Computed values

the aqueous cleavage of the Mo-O bond of MoO2(OH)-OMoO2OH (a cluster model of MoO3) by HF2⁻, 2 further explicit waters, etchant at 1 mol/L, a path on which the metal first binds the new group / LC-ωPBE-D3(BJ)/SMD//B3LYP-D4 (remark: this method missed its lab check; includes the metal's uptake of water; the metal may hold too few waters; forms with a further bridge, which can be much lower, were left out) / Gibbs energy of the third intermediate relative to the separated reactants (with the bond whole and a new group other than water on the metal, 25 °C) -31.4 kJ/mol / Gibbs energy of the fourth transition state relative to the separated reactants (Mo-O breaks, 25 °C) -9.4 kJ/mol / Gibbs energy of the product complex relative to the separated reactants (25 °C) -30.9 kJ/mol
HF₂⁻/NH₄⁺ attack on the Si–N bond of Si(OSiH₃)(NH₂)₂–NHSiH₃ (SiON cluster model) in water, with 3 extra water molecules treated explicitly, 1 mol L⁻¹ preassembled etchant, via an associative pathway / LC-ωPBE-D3(BJ)/SMD//B3LYP-D4 (remark: this method missed its lab check) / Gibbs energy of the third intermediate relative to the separated reactants (adduct, 25 °C) -58.3 kJ/mol / Gibbs energy of the fourth transition state relative to the separated reactants (2 H transfers, 25 °C) -13.8 kJ/mol / Gibbs energy of the fourth intermediate relative to the separated reactants (adduct, 25 °C) -23.0 kJ/mol / Gibbs energy of the fifth transition state relative to the separated reactants (Si-N breaks, 25 °C) 4.9 kJ/mol / Gibbs energy of the product complex relative to the separated reactants (25 °C) -88.3 kJ/mol
the aqueous cleavage of the Si-N bond of SiF3-N(SiH3)2 (a cluster model of silicon nitride) by water, 2 further explicit waters, in pure water, associative path / ωB97M-V/C-PCM//B3LYP-D4 (remark: this method missed its lab check) / Gibbs energy of the third intermediate relative to the separated reactants (adduct, 25 °C) 26.9 kJ/mol / Gibbs energy of the fourth transition state relative to the separated reactants (2 H transfers, 25 °C) 45.6 kJ/mol / Gibbs energy of the fourth intermediate relative to the separated reactants (adduct, 25 °C) 8.2 kJ/mol / Gibbs energy of the fifth transition state relative to the separated reactants (Si-N breaks, 25 °C) 11.7 kJ/mol / Gibbs energy of the product complex relative to the separated reactants (25 °C) -16.9 kJ/mol
aqueous Si-N bond scission in Si(NH₂)₂(OH)-NHSiH₃ (a cluster representing silicon nitride) by H₃PO₄ in the presence of H₃O⁺, with 3 extra water molecules treated explicitly, 1 mol L⁻¹ preassembled etchant, via an associative pathway / ωB97M-V/SMD//B3LYP-D4 (remark: this method missed its lab check) / Gibbs energy of the third intermediate relative to the separated reactants (adduct, 25 °C) -68.4 kJ/mol